Computed values

The (11-20) surface of Y2SiSe [R-3m] (6.1 Å film) was studied in GGA-PBEsol, where its electron work function equals 3.61 eV. Within r2SCAN meta-GGA, the point defect Pb_Al (site 3 of 3) in Al₃GaSc₂N₆ [P4mm, No. 99] (1-in-12 replacement) is found to have a calculated E_LUMO − E_HOMO of 0.000 eV. Ti2W2C3 [C2/m] was studied in GGA-PBEsol, where its electronic density of states near the Fermi level (within about 0.2 eV) equals 0.338 states/eV per atom, its VRH shear modulus G equals 173.5 GPa, its VRH-averaged elastic modulus E equals 428.1 GPa, its polycrystalline Poisson's ratio ν (Hill average) equals 0.234, its polycrystalline P-wave velocity equals 6.823 km/s and its polycrystalline transverse sound velocity equals 4.022 km/s. Within vdW-DF3-opt2, the (112̄0) face of LiGeBiTe₃ [P3m1, No. 156] (film 6.4 angstroms in thickness) (remark: doubtful: it includes the strain energy of another functional's geometry) is found to have a specific surface energy of 0.54 J m⁻². The (0001) face of Co₃Fe₄ [R3̄m, No. 166] (film 5.7 angstroms in thickness) was studied in r2SCAN meta-GGA, where its magnetic moment equals 2.43 μB per atom. Within r2SCAN+rVV10, a neutral H interstitial in CrAl8 [I4/mmm] (27-atom cell, Cr-rich) (remark: doubtful: it includes the strain energy of another functional's geometry) is found to have a defect formation energy of 0.84 eV. Zr substituting for Sc in ScInGe2O7 [C2] (1 in 4) was studied in SOGGA (remark: doubtful: it includes the strain energy of another functional's geometry), where its substitution energy equals 1.27 eV. Within HSE06 hybrid DFT, the point defect Na_Ni in CaF2-type nickel disilicide (1-in-8 replacement) is found to have a substitution energy of 5.05 eV. A neutral O interstitial in Fe2ZrO5 [Cmcm] (48-atom cell) was studied in GGA-PBEsol, where its cell spin magnetic moment equals 0.000 Bohr magnetons and its max. atomic spin moment ms equals 3.712 Bohr magnetons. Zr4Sn2CN [P-3m1] was studied in PET-OMAD-S (machine-learned potential), where its K0 equals 130 GPa. The (0001) face of CoRu₂ [P3̄m1, No. 164] (film 12.6 angstroms in thickness) was studied in MS-B86bl (remark: doubtful), where its electron work function equals 5.12 eV. Cl substituting for Se in NbSn4S8Se2 [P-3m1] (1 in 6) was studied in r2SCAN+D3(BJ) (remark: doubtful: the cells may differ in a second way, such as a distortion that only some of them made, so their differences needn't come from the stated change), where its substitution energy equals -0.61 eV. Within DFT-LDA, trivanadium tetrasulfide (V₃S₄) [P6₃/m, No. 176] is found to have an electronic density of states near the Fermi level (within about 0.4 eV) of 0.607 states/eV per atom. Within HSE06 hybrid DFT, the point defect O_N in NH₄At [P4̄3m, No. 215] (1-in-8 replacement) (remark: doubtful: the moment doesn't fit the electron count, so bands are partly filled on this k-mesh) is found to have a calculated maximum gap around the Fermi energy of 2.586 eV, a calculated E_LUMO − E_HOMO of 0.000 eV, a cell spin magnetic moment of 0.750 Bohr magnetons and a max. atomic spin moment ms of 0.045 Bohr magnetons. Within HSE06 hybrid DFT, a thin (001)-oriented layer of indium(I) selenide (In₂Se) (~9 Å thick) is found to have an electron work function of 3.88 eV. The neutral point defect Ca_Bi in BiIn₂Ca [P4/mmm, No. 123] (calculated in a cell of 32 atoms) was studied in r2SCAN+D3(BJ), where its electronic density of states near the Fermi level (within about 0.4 eV) equals 0.418 states/eV per atom.